First-principles data

the iridium germanide IrGe [No. 62] was studied in r2SCAN, where its density of states within about 0.4 eV of the Fermi energy equals 0.486 states/eV per atom.

the Ti-Pd-Pt compound Ti<sub>2</sub>Pd<sub>3</sub>Pt<sub>3</sub> [No. 166] (2/2 superlattice) was studied in PBEsol (remark: doubtful: the average over energy may be far from the value at the Fermi level itself, and can even change the other way), where its density of states within about 0.4 eV of the Fermi energy equals 0.694 states/eV per atom.